Within r²SCAN on HSE06 geometries, a Cr substitutional on Ti in anatase (titania) (charge +1, spin 1/2, about Cs symmetry, nucleus: O with 1 Cr at 1.78 Å and 2 Ti at 2.02 to 2.03 Å, 1.78 Å from the atom with the most spin) (remark: in a test radical the isotropic part was over 25% off the all-electron value) is found to have an isotropic ¹⁷O hyperfine coupling a of 3.31 MHz and an axial ¹⁷O hyperfine coupling b (A∥ = a + 2b) of -7.03 MHz.